Computed values

[GLLB-SC] Be2Zn3S2Te3 (Cm, no. 8): directional harmonic mean hole mass ⟨1/m_h*⟩⁻¹ = 0.334 m_e
[PBE] Cs2SnBr2I4 (Imm2) (remark: doubtful): directional harmonic mean hole mass ⟨1/m_h*⟩⁻¹ = 0.936 m_e
[WC] Bi4PO4Cl (C2/m, no. 12): directional harmonic mean hole mass ⟨1/m_h*⟩⁻¹ = 0.482 m_e
[r²SCAN+D3(BJ)] tin platinum sulfide SnPtS4 (C2/m, no. 12): directional harmonic mean hole mass ⟨1/m_h*⟩⁻¹ = 0.529 m_e